Ta3TeI4Br3 (space group P3m1, no. 156) by r2SCAN+rVV10 shifted to the HSE06 gap => refractive index at long wavelengths 2.75, electronic permittivity 7.54, refractive index at 589 nm 2.91, birefringence at long wavelengths 0.323, birefringence at 589 nm 0.262, onset of direct absorption at 1 per μm 1.45 eV
Rh2IrO6 (space group P4_2/mnm, no. 136) by r2SCAN => mean spins with what they induce (Ir) 0.40 μB
ScHf4N5 (space group I4/m, no. 87) by r2SCAN => absorption of a small sphere in water (400 to 700 nm) 69 μm²/μm³, absorption of a small sphere in water (700 to 1350 nm) 0.75 μm²/μm³
Sr3Rh4Ge4 (space group Immm, no. 71) by r2SCAN => mean Bader charge (Sr) 1.39 e, mean Bader charge (Rh) -0.80 e, mean Bader charge (Ge) -0.24 e